Simulation summary

According to ωB97M-V//r2SCAN+rVV10, N₂O bound to hydroxylated monoclinic ZrO₂(1̄11), areal density of bridging OH 4.5/nm² (coverage 0.75 per nm², intact) (remark: not checked against measurements) has an adsorption energy (negative if bound) of -0.54 eV. At the rev-vdW-DF2//r2SCAN+rVV10 level, Hf(NMe2)4 adsorbed on hydroxylated monoclinic HfO2(-111), with 2.3 terminal OH and 2.3 bridging OH per nm² (coverage 0.76 per nm², intact) (remark: not checked against measurements; at best metastable, as a reacted form is lower in r2SCAN+rVV10) shows an adsorption energy (negative if bound) of -2.40 eV.